First-principles data

Compound & Space group & Case & Method & Remark & Result \\
\hline
Cu2MoSe4 & I-42m & - & r2SCAN + SOC & The undoped crystal's own electrons and holes change the coefficient by 10 μV/K or more up to 10¹⁸ per cm³ at 900 K, and the second set's often at heavier doping and lower temperature too. Those values hang on the gap, and on giving electrons and holes the same relaxation time. r2SCAN usually makes a gap too narrow. HSE06 gives these bands a gap of 1.51 eV & intrinsic S at 600 K 321 μV K⁻¹; intrinsic S at 900 K 270 μV K⁻¹ \\
K$_2$Sm$_2$IrO$_7$ & R$\bar{3}$c & temp. 300 K & r²SCAN & - & lattice thermal conductivity 2.8 W/m-K; lattice thermal conductivity κ$_l$ in the absence of isotopic disorder 2.8 W/m-K; polycrystalline lattice thermal conductivity (100 nm grain size) 2.0 W/m-K; lattice thermal diffusivity α$_L$ 1.2 mm²/s; volumetric heat capacity at constant volume 2.35 MJ/(m³ K); heat-capacity-weighted anharmonic linewidth (% of frequency) 3.4 \\